First-principles data

SnBaAg$_{2}$Se$_{4}$ [I222] by r²SCAN+rVV10 -> density ρ 5.89 g/cm3, ΔE vs. competing phases -26 meV/atom, E$_{coh}$ 3.72 eV/atom [observed: density 5.88 g/cm³ (orthorhombic, X-ray density)]
GaBAs2 [I-42d] by HSE06 hybrid DFT -> computed E$_{g}$^dir 1.61 eV
Y2Ni2Ir2P3 [I-4m2] by r2SCAN meta-GGA -> shear modulus μ 86 GPa, Young's modulus 221 GPa
BC2N [Pm] by r²SCAN+rVV10 -> density ρ 2.31 g/cm3, ΔE vs. competing phases 246 meV/atom, E$_{coh}$ 7.09 eV/atom